Simulation summary

Within r²SCAN, the CoSeS(001) surface (space group P2₁3, No. 198) (5.6-Å-thick slab) is found to have a mean distance to the nearest neighbour of 2.262 Å, a distance between the film's outermost nuclei of 4.367 Å and a shortest distance between two atoms of 2.222 Å.
the BaZnSi(112̄0) surface (space group P6₃/mmc, No. 194) (8.6-Å-thick slab) was studied in r²SCAN, where its mean distance to the nearest neighbour equals 2.679 Å, its distance between the film's outermost nuclei equals 6.904 Å and its shortest distance between two atoms equals 2.337 Å.
Within PBEsol, the BaGd₂PdO₅(101) surface (space group P4/mbm, No. 127) (8.7-Å-thick slab) is found to have a mean distance to the nearest neighbour of 2.152 Å, a distance between the film's outermost nuclei of 7.869 Å and a shortest distance between two atoms of 1.927 Å.
Within HSE06, the CsK₂AsO₄(100) surface (space group I4̄2m, No. 121) (15.9-Å-thick slab) is found to have a mean distance to the nearest neighbour of 2.091 Å, a distance between the film's outermost nuclei of 14.27 Å and a shortest distance between two atoms of 1.680 Å.
Within PBEsol, the CoPd₃(100) surface (space group I4/mmm, No. 139) (5.7-Å-thick slab) is found to have a mean distance to the nearest neighbour of 2.613 Å, a distance between the film's outermost nuclei of 3.842 Å and a shortest distance between two atoms of 2.551 Å.
the Zr₂InAl(100) surface (space group I4/mmm, No. 139) (6.5-Å-thick slab) was studied in r²SCAN, where its mean distance to the nearest neighbour equals 3.022 Å, its distance between the film's outermost nuclei equals 4.638 Å and its shortest distance between two atoms equals 2.982 Å.
the Pt₈Sn(100) surface (space group I4/mmm, No. 139) (8.4-Å-thick slab) was studied in r²SCAN, where its mean distance to the nearest neighbour equals 2.692 Å, its distance between the film's outermost nuclei equals 6.885 Å and its shortest distance between two atoms equals 2.667 Å.
the In₂TeMoO₈(010) surface (space group Cmmm, No. 65) (10.4-Å-thick slab) was studied in r²SCAN, where its mean distance to the nearest neighbour equals 1.986 Å and its distance between the film's outermost nuclei equals 9.274 Å.
the MgY₂Cu₂(100) surface (space group P4/mbm, No. 127) (3.8-Å-thick slab) was studied in r²SCAN, where its mean distance to the nearest neighbour equals 2.735 Å, its distance between the film's outermost nuclei equals 2.583 Å and its shortest distance between two atoms equals 2.722 Å.
Within HSE06, the Zn₂AlNO₂(100) surface (space group Cmc2₁, No. 36) (4.7-Å-thick slab) is found to have a mean distance to the nearest neighbour of 1.852 Å, a distance between the film's outermost nuclei of 2.892 Å and a shortest distance between two atoms of 1.810 Å.
Within r²SCAN, the Zr₆In₂N(111) surface (space group Fm3̄m, No. 225) (15.4-Å-thick slab) is found to have a mean distance to the nearest neighbour of 2.457 Å, a distance between the film's outermost nuclei of 13.30 Å and a shortest distance between two atoms of 2.206 Å.
Within PBEsol, the WV₂IrO₈(010) surface (space group Imm2, No. 44) (9.9-Å-thick slab) is found to have a mean distance to the nearest neighbour of 1.883 Å, a distance between the film's outermost nuclei of 9.164 Å and a shortest distance between two atoms of 1.791 Å.
the Ag₃AuS₂(010) surface (space group Ibam, No. 72) (12.7-Å-thick slab) was studied in HSE06, where its mean distance to the nearest neighbour equals 2.471 Å, its distance between the film's outermost nuclei equals 10.73 Å and its shortest distance between two atoms equals 2.362 Å.
The (10-10) surface of ZrCuAl (space group P-62m) (22.7 Å film) was studied in r²SCAN, where its mean distance to the nearest neighbour equals 2.584 Å, its distance between the film's outermost nuclei equals 21.43 Å and its shortest distance between two atoms equals 2.504 Å.
The (100) surface of Sc8Hf2Zr (space group P-1) (15.8 Å film) was studied in r²SCAN, where its mean distance to the nearest neighbour equals 3.101 Å, its distance between the film's outermost nuclei equals 14.94 Å and its shortest distance between two atoms equals 2.991 Å.
Within HSE06, the (100) surface of Cd4HgS3Se2 (space group Imm2) (8.4 Å film) is found to have a mean distance to the nearest neighbour of 2.518 Å, a distance between the film's outermost nuclei of 6.937 Å and a shortest distance between two atoms of 2.474 Å.
Within r²SCAN, the Ti₅Ir₆Zn(001) surface (space group Immm, No. 71) (6.2-Å-thick slab) is found to have a mean distance to the nearest neighbour of 2.616 Å, a distance between the film's outermost nuclei of 4.534 Å and a shortest distance between two atoms of 2.563 Å.
the Cd₄ZnSe₂Te₃(010) surface (space group Imm2, No. 44) (8.8-Å-thick slab) was studied in HSE06, where its mean distance to the nearest neighbour equals 2.655 Å, its distance between the film's outermost nuclei equals 7.384 Å and its shortest distance between two atoms equals 2.597 Å.
the Cu₂InSn(100) surface (space group Pmmn, No. 59) (8.2-Å-thick slab) was studied in r²SCAN, where its mean distance to the nearest neighbour equals 2.571 Å, its distance between the film's outermost nuclei equals 6.283 Å and its shortest distance between two atoms equals 2.470 Å.
Within r²SCAN, the CoAl₆Ge₂(101̄0) surface (space group P6̄2m, No. 189) (17.2-Å-thick slab) is found to have a mean distance to the nearest neighbour of 2.468 Å, a distance between the film's outermost nuclei of 15.68 Å and a shortest distance between two atoms of 2.398 Å.
A (10-10) film of CoAuSn₄ (~8 Å slab cut parallel to {211} of the cubic parent structure, with Sb occupying the outermost Sn sites) was studied in PBEsol, where its mean distance to the nearest neighbour equals 2.608 Å, its height between the outermost atoms equals 6.601 Å and its distance from a replaced site to the nearest atom of the rest of the film equals 2.576 Å.
Within r²SCAN, the Sr₂Cu(010) surface (space group Pnma, No. 62) (4.3-Å-thick slab) is found to have a mean distance to the nearest neighbour of 2.781 Å, a distance between the film's outermost nuclei of 2.745 Å and a shortest distance between two atoms of 2.354 Å.
Within r²SCAN, the (110) surface of TiRu3RhAl3 (space group P4mm) (6.4 Å film) is found to have a mean distance to the nearest neighbour of 2.549 Å, a distance between the film's outermost nuclei of 4.314 Å and a shortest distance between two atoms of 2.530 Å.
Within r2SCAN+D3(BJ), a sheet of YGaI (space group P3̄m1, No. 164) (1 ML) is found to have a mean distance to the nearest neighbour of 2.850 Å, a height between the outermost atoms of 8.033 Å and a lattice constant a of 4.159 Å.